Calculated properties

MACE-MPA-0+D3(BJ) (machine-learned potential) run on monoclinic TiSrGeO5 (space group P2_1/c), biaxially strained by +1.2% in the (001) plane finished: E(ε) − E(0) = 2.503 meV/atom, average in-plane normal stress (+ tensile, − compressive) = 2.517 GPa